We ran PBEsol on Fe8Co2SnGe (space group I4/mmm) and found that its transverse speed of sound in a polycrystal is 2.978 km/s and its elastic Debye temperature is 437.6 K.